When the reaction SiHCl3(g) → SiHCl2* + Cl* (dissociative adsorption) at two bonded surface atoms (bare Si and bare Si) on otherwise H-covered Si(110) (1.25 nm² cell) is calculated with transition-state theory on rev-vdW-DF2//r²SCAN+rVV10 (remark: r2SCAN+rVV10 missed its lab check on barriers), the log10(k/s⁻¹) from the adsorbed state at 800 °C is 10.8 and the log10(k/s⁻¹) from the adsorbed state at 1000 °C is 10.9.